{"formula": "InAl3As4", "sg": "I4/mmm", "case": "(100) surface, 8.1 Å film", "xc": "DFT-PBEsol", "electron work function [eV]": 4.73}
{"formula": "Ta2NbSi6(001) surface", "sg": "C222, #21", "case": "6.6 Å thick film", "xc": "DFT-PBE", "electron work function [eV]": 4.34}
{"formula": "Co2Ni(0001) surface", "sg": "P-3m1, #164", "case": "18.0 Å thick film", "xc": "DFT-PBEsol", "electron work function [eV]": 5.28}
{"formula": "CaLi2(100) surface", "sg": "I4/mmm, #139", "case": "17.1 Å thick film", "xc": "DFT-PBE", "electron work function [eV]": 2.90}